Calculated properties

r2SCAN+rVV10 run on polar o-phase (Pca21) Hf0.5Zr0.5O2 (100) film with 6 layers of metal ions and vacuum on both sides, c is the polar axis, cation planes alternate between Hf and Zr, equilibrium in-plane lattice, areas of the original cut, nothing adsorbed, face names follow the as-cut polarization (remark: not checked against measurements; the film left that phase as it relaxed, and what it became depends on the search) finished: mean bond length of O bound to 2 cations (at the polarization's negative face) = 1.98 Å, mean Bader charge of O bound to 2 cations (at the polarization's negative face) = -1.24 e, mean bond length of O bound to 4 cations (at the polarization's negative face) = 2.21 Å, mean Bader charge of O bound to 4 cations (at the polarization's negative face) = -1.37 e
r2SCAN+rVV10 run on antipolar Pbca ZrO2 (001) slab in vacuum (6 cation layers), hkl for a 10.1 × 5.3 × 5.1 Å cell, ε_biax = +3%, bare (remark: not checked against measurements) finished: mean bond length of O bound to 2 cations (at the surface) = 1.98 Å, mean Bader charge of O bound to 2 cations (at the surface) = -1.24 e, mean bond length of O bound to 3 cations (at the surface) = 2.12 Å, mean Bader charge of O bound to 3 cations (at the surface) = -1.31 e
r2SCAN+rVV10 run on freestanding (110)-oriented monoclinic HfO2 (P21/c) thin film with a thickness of 6 cation layers, bare surfaces (remark: not checked against measurements) finished: mean bond length of O bound to 2 cations (at the surface) = 1.98 Å, mean Bader charge of O bound to 2 cations (at the surface) = -1.25 e, mean bond length of O bound to 3 cations (at the surface) = 2.10 Å, mean Bader charge of O bound to 3 cations (at the surface) = -1.31 e